Computed values

ZnGa2O4 (space group Imma) by r2SCAN meta-GGA → rms displacement at 298 K (O, a) 0.070 Å, rms displacement at 298 K (O, b) 0.068 Å, rms displacement at 298 K (O, c) 0.068 Å